| Formula | Symmetry | Case | Theory | DOS near EF (about ±0.4 eV) [states/eV per atom] |
|---|---|---|---|---|
| Pt3Al | I4/mcm | As substituting for Al, 1 in 8 | r²SCAN-L | 0.507 |